Computed values

We ran TPSSh on ScInAl2N4 (space group C2/m) (-1% biaxial strain in the (001) plane) and found that its computed band gap is 2.8 eV.